First-principles data

monoclinic ZrO2, N_{O}, O site surrounded by 3 Zr atoms averaging 2.09 Å away, m_tot(q = 0) = 1 μB, m_tot(q = -1) = 0 μB, q = -1 not in its ground-state configuration / DD-r2SCAN (remark: one charge is never the lowest (negative U)) / ΔQ in the one-dimensional configuration coordinate diagram (0/-1): 2.19 amu^½ Å / largest atomic displacement between the 0 and -1 charge states: 0.14 Å
4H-SiC in P63mc, Al_{C}, C_k site, net magnetic moment 2 μB when the charge is +3 and 1 μB when it is +2 / DFT-r2SCAN (remark: the spin is unsure; the same atoms are lower as another defect) / ΔQ in the one-dimensional configuration coordinate diagram (+3/+2): 1.11 amu^½ Å / largest atomic displacement between the +3 and +2 charge states: 0.14 Å